Simulation summary

With HSE06 hybrid DFT, we obtain for Li2FeGaO4 in P2/m a calculated minimum direct band gap of 3.09 eV.

With HSE06 hybrid DFT, we obtain for NaCa2PbCl8 in P2/m a calculated minimum direct band gap of 0.89 eV and a calculated E_gap with SO coupling of 0.84 eV.

Calculations on RbTcF5 in C2/c with HSE06 hybrid DFT yield a calculated minimum direct band gap of 3.46 eV.

Calculations on Sr6Nb2O11 in P1 with HSE06 hybrid DFT yield a calculated minimum direct band gap of 5.12 eV and a calculated E_gap with SO coupling of 5.05 eV.

Calculations on CuPH2Se4 in P1 with HSE06 hybrid DFT yield a calculated minimum direct band gap of 2.33 eV and a calculated E_gap with SO coupling of 2.16 eV.

With HSE06 hybrid DFT, we obtain for BaAg2SiTeS3 in P1 a calculated minimum direct band gap of 1.77 eV, a calculated E_gap with SO coupling of 1.76 eV and a calculated SOC-corrected minimum direct gap of 1.76 eV.

Calculations on Y4Ga2O9 in Pbcn with HSE06 hybrid DFT yield a calculated minimum direct band gap of 5.21 eV and a calculated E_gap with SO coupling of 5.20 eV.

With r²SCAN+rVV10, we obtain for Rb2YInCl6 in P2_1/c a calculated minimum direct band gap of 3.69 eV.

With HSE06 hybrid DFT, we obtain for Tm6TeO12 in R-3 (remark: 4f levels left out) a calculated minimum direct band gap of 4.89 eV, a calculated E_gap with SO coupling of 4.73 eV and a calculated SOC-corrected minimum direct gap of 4.87 eV.

With HSE06 hybrid DFT, we obtain for Sr2Ca2Bi2O in I4/mmm a calculated minimum direct band gap of 1.46 eV, a calculated E_gap with SO coupling of 0.75 eV and a calculated SOC-corrected minimum direct gap of 0.89 eV.

Calculations on C17H11IN6 in Cc with HSE06 hybrid DFT yield a calculated minimum direct band gap of 2.13 eV, a calculated E_gap with SO coupling of 1.89 eV and a calculated SOC-corrected minimum direct gap of 1.91 eV.

Calculations on Rb3MoO4 in Pmn2_1 with HSE06 hybrid DFT yield a calculated minimum direct band gap of 1.70 eV.